Fe2CoNi (space group I-4m2)
functional: PBEsol
magnetic moment per atom: 1.81 Bohr magnetons per atom

BHfN2Cl (space group I-4m2)
functional: PBEsol
mean atomic volume: 13.2 Å³/atom

Sr2HgB2O6 (space group R-3m)
functional: PBEsol
effective mass of electrons: 0.38 m_e

SiC (space group P3m1)
functional: LDA (VWN)
calculated min. direct gap: 2.819 eV
measured: SiC (3C, F-43m): smallest direct gap 6.0 eV (298 K)

Hf2Si2PI (space group P4mm), uniaxial strain ∥ [001]: +1%
functional: PBEsol
lattice parameter a: 3.555 angstrom
cell length c: 8.941 angstrom
D_calc: 8.391 g/cm^3
average nearest-neighbor distance ⟨d_NN⟩: 2.658 angstrom
smallest first-neighbour distance of phosphorus: 2.645 angstrom
longest P–X distance (X = first-shell neighbor): 2.645 angstrom

TiMoN (space group R3m)
functional: PET-OMAD-S (machine-learned potential)
remark: without LO-TO splitting
top zone-centre optical mode: 595 cm^-1

Ag2PdSn (space group P3m1)
functional: LDA
formation energy: -0.01 eV per atom

WNbS4 (space group P-6m2)
functional: rev-vdW-DF2
mean atomic volume: 18.5 Å³/atom

CaRuO3 (space group I4/mcm)
functional: HSE06
magnetic moment per atom: 0.40 Bohr magnetons per atom

CrVP2 (space group P-3m1)
functional: PET-OMat-S (machine-learned potential)
minimum optical phonon frequency ω_min at the Γ point (imaginary modes negative): 237.8 cm^-1

LaYAl2O6 (space group R32), +3.6% uniaxial strain along [11-20]
functional: r²SCAN
remark: doubtful: the cells may differ in a second way, such as a distortion that only some of them made, so their differences needn't come from the stated change
directional harmonic mean hole mass ⟨1/m_h*⟩⁻¹: 1.108 m_e
E_strain: 12.35 meV atom⁻¹

chalcopyrite CdSnAs2 (space group I-42d)
functional: PET-OMat-S (machine-learned potential)
compression modulus: 42 GPa

Sr3Ru2SnO9 (space group P4/mmm), +2% biaxial strain in the (110) plane, other dimensions held
functional: PBE
remark: doubtful
DOS within ~0.4 eV of E_F: 0.318 states/eV per atom
E_strain: 10.56 meV atom⁻¹

ZrS2, 2D sheet
functional: LDA
minimum optical phonon frequency ω_min at the Γ point (imaginary modes negative): 165.8 cm^-1

cubic BaZrO3, external pressure of 6 GPa
functional: PBEsol
remark: doubtful
directional harmonic mean hole mass ⟨1/m_h*⟩⁻¹: 1.105 m_e

ordered PbZnS1.5Se0.5 (space group P3m1)
functional: WC
effective mass of electrons: 0.41 m_e